* In3Se4V in I-43m, #217: r²SCAN+SOC E_f -0.54 eV/atom
* F5InZr in Imm2, #44: LDA (remark: doubtful: it includes the strain energy of another functional's geometry) E_f -3.26 eV/atom
* delta′-niobium nitride in P6_3/mmc, #194: PET-OMat-S (machine-learned potential) E_f -1.07 eV/atom; vs measured: NbN (phase not stated): formation enthalpy -236.4 kJ/mol (298.15 K)
* Ta3VRh4 in I4/mmm: PET-OMat-S (machine-learned potential) E_f -0.43 eV/atom